At the DFT-PBEsol level, the (11-20) surface of In2Bi (P-6m2) (5.4 Å film) shows a D(E) averaged from about 0.2 eV below to about 0.2 eV above E_F of 0.455 states/eV per atom.

According to r²SCAN+SOC, intermetallic Ag₃In (P6̄m2) (remark: doubtful) has a D(E) averaged from about 0.2 eV below to about 0.2 eV above E_F of 0.297 states/eV per atom and a mean Fermi speed of 9.734 10⁵ m/s.

At the DFT-r2SCAN level, ZrTiGe₂Si₂ (C2) shows a D(E) averaged from about 0.2 eV below to about 0.2 eV above E_F of 0.320 states/eV per atom.

At the DFT-PBEsol level, the (112̄0) surface plane of intermetallic AgIn (P3m1) (9.4-Å-thick slab) (remark: doubtful) shows a D(E) averaged from about 0.2 eV below to about 0.2 eV above E_F of 0.316 states/eV per atom.

According to DFT-r2SCAN, the (100) surface of Hf3Ge2 (P4/mbm) (7.1 Å film) has a D(E) averaged from about 0.2 eV below to about 0.2 eV above E_F of 1.004 states/eV per atom.

According to DFT-PBEsol, a (001) film of CaSi (about 8 Å thick, with Ba for the outermost Ca) has a D(E) averaged from about 0.2 eV below to about 0.2 eV above E_F of 0.520 states/eV per atom.

According to PBE+D3, the (1 1 0) surface plane of intermetallic MgAg₂Al (Fm3̄m) (6.9-Å-thick slab) has a D(E) averaged from about 0.2 eV below to about 0.2 eV above E_F of 0.341 states/eV per atom.

At the DFT-r2SCAN level, the (1 1 0) surface plane of intermetallic NiAgCu₂ (P4mm) (5.7-Å-thick slab) shows a D(E) averaged from about 0.2 eV below to about 0.2 eV above E_F of 0.646 states/eV per atom.

According to AM05, the (1 1 0) surface plane of intermetallic Li₃Ag (Fm3̄m) (9.1-Å-thick slab) (remark: doubtful) has a D(E) averaged from about 0.2 eV below to about 0.2 eV above E_F of 0.378 states/eV per atom.

According to DFT (LDA), an atomically thin sheet of Ge₂MnTe₄ (R3m) (1L nanosheet) has a D(E) averaged from about 0.2 eV below to about 0.2 eV above E_F of 0.459 states/eV per atom, a spin polarization near the Fermi level of -6.44 % and a maximum atom-resolved spin moment of 3.155 Bohr magnetons.

At the DFT-r2SCAN level, L11 NiCu (remark: doubtful) shows a D(E) averaged from about 0.2 eV below to about 0.2 eV above E_F of 0.759 states/eV per atom, a spin polarization near the Fermi level of -45.94 % and a maximum atom-resolved spin moment of 0.344 Bohr magnetons.

According to BLYP, a (111) film of IrSi2 (about 10 Å thick, with Al for the outermost Si) has a D(E) averaged from about 0.2 eV below to about 0.2 eV above E_F of 0.431 states/eV per atom.

According to DFT-r2SCAN, the (0 0 1) surface plane of silver (8.2-Å-thick slab) has a D(E) averaged from about 0.2 eV below to about 0.2 eV above E_F of 0.265 states/eV per atom.

According to DFT-PBEsol, the (0 0 1) surface plane of FeSi-type RhSn (7.6-Å-thick slab) has a D(E) averaged from about 0.2 eV below to about 0.2 eV above E_F of 0.593 states/eV per atom.

According to rSCAN, intermetallic MoNi (P4/mmm) has a D(E) averaged from about 0.2 eV below to about 0.2 eV above E_F of 0.998 states/eV per atom and a mean Fermi speed of 4.082 10⁵ m/s.

At the DFT-PBEsol level, the (1 0 0) surface plane of cobalt nickel silicide CoNiSi₂ (Pmn2₁) (6.3-Å-thick slab) shows a D(E) averaged from about 0.2 eV below to about 0.2 eV above E_F of 0.508 states/eV per atom.

According to DFT-PBEsol, the (111) surface of simple cubic Ge (Pm-3m) (6.2 Å film) has a D(E) averaged from about 0.2 eV below to about 0.2 eV above E_F of 0.757 states/eV per atom.

According to WC, the (0 0 1) surface plane of intermetallic Ti₂Ag (I4/mmm) (12.1-Å-thick slab) has a D(E) averaged from about 0.2 eV below to about 0.2 eV above E_F of 1.628 states/eV per atom.

At the DFT-r2SCAN level, platinum shows a D(E) averaged from about 0.2 eV below to about 0.2 eV above E_F of 1.818 states/eV per atom and a mean Fermi speed of 4.182 10⁵ m/s.

According to RPBE, the (1 1 0) surface plane of delta-titanium hydride (10.8-Å-thick slab) has a D(E) averaged from about 0.2 eV below to about 0.2 eV above E_F of 0.525 states/eV per atom.

At the DFT-PBEsol level, the (0001) surface plane of C40 niobium disilicide (P6₂22) (8.8-Å-thick slab) shows a D(E) averaged from about 0.2 eV below to about 0.2 eV above E_F of 0.763 states/eV per atom.

At the DFT (LDA) level, the (112̄0) surface plane of lead germanide PbGe (R3̄m) (5.1-Å-thick slab) (remark: doubtful) shows a D(E) averaged from about 0.2 eV below to about 0.2 eV above E_F of 0.482 states/eV per atom.

According to DFT-r2SCAN, the (1 0 0) surface plane of B19 MoIr (Pmma) (11.1-Å-thick slab) has a D(E) averaged from about 0.2 eV below to about 0.2 eV above E_F of 0.823 states/eV per atom.

According to DFT-r2SCAN, the (0 1 0) surface plane of Zr₄CN₃ (C2/m) (4.9-Å-thick slab) has a D(E) averaged from about 0.2 eV below to about 0.2 eV above E_F of 0.429 states/eV per atom.

According to DFT-PBE, the (0001) surface plane of hcp magnesium (P6₃/mmc) (7.7-Å-thick slab) (remark: doubtful: the k-mesh, or the interpolation on it, may be too coarse) has a D(E) averaged from about 0.2 eV below to about 0.2 eV above E_F of 0.423 states/eV per atom.

At the DFT (LDA) level, the (001) surface of YP (Fm-3m) (8.4 Å film) (remark: doubtful) shows a D(E) averaged from about 0.2 eV below to about 0.2 eV above E_F of 0.096 states/eV per atom.

At the r²SCAN+rVV10 level, the lead silicide Pb₃Si₅ (R3m) shows a D(E) averaged from about 0.2 eV below to about 0.2 eV above E_F of 0.077 states/eV per atom.

At the RPBE level, intermetallic WMo (Cmmm) shows a D(E) averaged from about 0.2 eV below to about 0.2 eV above E_F of 0.530 states/eV per atom and a mean Fermi speed of 7.837 10⁵ m/s.

According to DFT-PBE, the (1 1 1) surface plane of L12 Ni₃Fe (8.1-Å-thick slab) has a D(E) averaged from about 0.2 eV below to about 0.2 eV above E_F of 0.812 states/eV per atom and a maximum atom-resolved spin moment of 2.911 Bohr magnetons.

According to DFT-PBEsol, the titanium molybdenum silicide TiMoSi₂ (P6̄m2) has a D(E) averaged from about 0.2 eV below to about 0.2 eV above E_F of 0.513 states/eV per atom, a mean Fermi speed of 4.081 10⁵ m/s, a VRH shear modulus G of 88.46 GPa, an E_Hill of 226.9 GPa, a stiffness matrix element C11 of 231.7 GPa and a stiffness matrix element C12 of 108.7 GPa.

At the DFT-r2SCAN level, the (111) surface of Ir2P (Fm-3m) (12.9 Å film) shows a D(E) averaged from about 0.2 eV below to about 0.2 eV above E_F of 0.379 states/eV per atom.

At the DFT-PBE level, the (001) surface of MoCo2B4 (Immm) (18.6 Å film) shows a D(E) averaged from about 0.2 eV below to about 0.2 eV above E_F of 0.364 states/eV per atom.